With DFT (r2SCAN), we obtain for the Ti-Li pair (Ti_Hf–Li_i) in monoclinic HfO2 (space group No. 14) (charge +1) a Bader atomic charge at a single O site (distance to defect centre: 2.9 Å) of -1.32 e, a Bader atomic charge at a single Hf site (distance to defect centre: 3.0 Å) of 2.65 e, a Bader atomic charge at a single O site (distance to defect centre: 3.0 Å) of -1.31 e, a Bader atomic charge at a single Hf site (distance to defect centre: 3.3 Å) of 2.66 e, a Bader atomic charge at a single Hf site (distance to defect centre: 3.4 Å) of 2.63 e and a Bader atomic charge at a single Hf site (distance to defect centre: 3.6 Å) of 2.66 e. With r2SCAN on r2SCAN+rVV10 geometries, we obtain for a surface O atom (bonded to 2 La, and to Hf of the adsorbate; 0.2 Å below the adsorbate-free surface's top heavy atom) beside the adsorbed product of the step O-Hf(NMe2)3* + H2O → O-Hf(NMe2)2(OH)* + HNMe2 (earlier: Hf(NMe2)4 binds at O-H and loses NMe2 as HNMe2) on hydroxylated hexagonal La2O3(0001) with a surface OH concentration of 10.0 × 10¹⁴ cm⁻² (coverage 0.83 per nm²) (remark: one of several forms of this termination; the surface is metastable, as it has a lower form; the product may have lower forms; a little less sure, as it converged slowly) a Bader charge on O in the core-hole state, including the charge of the hole of -0.80 e.